DFT results

interstitial W in a-SiOₓ with stoichiometry parameter x = 1.5, charge q = +2, EF − E_VBM = Eg/2, mean of the per-cell minimum-energy sites
functional: r2SCAN+rVV10 on r2SCAN geometries
remark: not checked against measurements; the glass is a bond-switching model; the glass settled further in some cells
E_sol vs. bulk W: 6.88 eV
solution energy relative to a free tungsten atom: -1.47 eV

N3 Nb4 [I4/mmm], Pt on the Nb site (Pt(Nb)), lowest-energy inequivalent site
functional: r2SCAN
remark: not checked against measurements
dissolution energy of Pt with elemental bulk Pt and Nb as reference states: 2.83 eV

rhodium aluminide [Pm-3m], Mg on the Rh site (Mg(Rh))
functional: PBEsol on r2SCAN geometries
remark: not checked against measurements
dissolution energy of Mg with elemental bulk Mg and Rh as reference states: 2.82 eV

one additional Ga atom in a densified amorphous SiO2 network, charge q = +1, EF − E_VBM = Eg/2, mean of the per-cell minimum-energy sites
functional: HSE06 on r2SCAN geometries
remark: not checked against measurements; the glass is a bond-switching model
solution energy relative to a free gallium atom: -1.89 eV

interstitial Zr in amorphous TaB2, initial guess: largest voids, structure relaxed, mean across sites
functional: RPBE on r2SCAN geometries
remark: not checked against measurements; a learned potential made the glass
E_sol vs. bulk Zr: -0.60 eV

tantalum mononitride [P-62m], Cd on the N site (Cd(N))
functional: optB86b-vdW on r2SCAN geometries
remark: not checked against measurements; may not be converged with the cell's size
defect formation energy of dissolved Cd, chemical potentials set by bulk Cd and N2: 11.43 eV

interstitial Be solute atom in hydrogen-containing amorphous silicon nitride (SiN:H, 20% H), charge 0 e, most stable site in each amorphous cell, cell-averaged
functional: r2SCAN+rVV10 on r2SCAN geometries
remark: not checked against measurements; the glass is a bond-switching model; the glass settled further in some cells; the guest binds to a flaw of the glass in some cells
E_sol vs. bulk Be: -1.48 eV
solution energy relative to a free beryllium atom: -5.36 eV

TiSi [Pnma], Ta on Ti's site
functional: RPBE on r2SCAN geometries
remark: not checked against measurements
dissolution energy of Ta with elemental bulk Ta and Ti as reference states: 0.49 eV

Ru1 Ti1 [Pm-3m], Si on the Ti site (Si(Ti)), chemical potentials bounded by the elemental phases or spontaneous vacancy formation, competing compounds not considered
functional: PBEsol on r2SCAN geometries
remark: not checked against measurements
Si impurity formation energy in the Ru-rich limit, referenced to bulk Si: -1.91 eV
Si impurity formation energy in the Ti-rich limit, referenced to bulk Si: -0.40 eV

Al1 C1 Ta2 [P63/mmc], Hf on the Ta site (Hf(Ta))
functional: PBEsol on r2SCAN geometries
remark: not checked against measurements
dissolution energy of Hf with elemental bulk Hf and Ta as reference states: -0.43 eV

extra Ni atom in organosilicate glass (SiCOH) with one methyl group to three Si, charge q = -1, EF − E_VBM = Eg/2, mean of the per-cell minimum-energy sites
functional: r2SCAN+rVV10 on r2SCAN geometries
remark: not checked against measurements; the glass is a bond-switching model
E_sol vs. bulk Ni: 5.00 eV
solution energy relative to a free nickel atom: 0.15 eV

interstitial Co in amorphous AlN, charge q = +3, EF − E_VBM = Eg/2, mean of the per-cell minimum-energy sites
functional: r2SCAN
remark: not checked against measurements; a learned potential made the glass; an electronic state is unsure; charge or spin leaves the guest in some cells
E_sol vs. bulk Co: 4.16 eV
solution energy relative to a free cobalt atom: -0.47 eV

zirconium mononitride [Fm-3m], Sc on the Zr site (Sc(Zr)), chemical potentials bounded by the elemental phases or spontaneous vacancy formation, competing compounds not considered
functional: RPBE on r2SCAN geometries
remark: not checked against measurements
Sc impurity formation energy in the Zr-rich limit, referenced to bulk Sc: -1.00 eV
Sc impurity formation energy in the N-rich limit, referenced to bulk Sc: -2.97 eV

palladium silicide [P-62m], interstitial Zn (Zn(i))
functional: PBEsol on r2SCAN geometries
remark: not checked against measurements
E_sol(Zn) vs. bulk Zn: 0.07 eV

Y2O3 in non-crystalline form, one He atom, most stable site in a single supercell, center 2.43 Å from the nearest unperturbed host atom, shortest guest–host distance d(He–Y) = 2.46 Å
functional: r2SCAN+rVV10
remark: not checked against measurements; a learned potential made the glass
solution energy (relative to the free gas, negative if bound): 0.15 eV
zero-point correction to the dissolution energy: 0.05 eV

an extra Hf atom in amorphous Ni50Ta50, relaxed from the largest voids, mean over sites
functional: RPBE on r2SCAN geometries
remark: not checked against measurements; a learned potential made the glass
E_sol vs. bulk Hf: 0.34 eV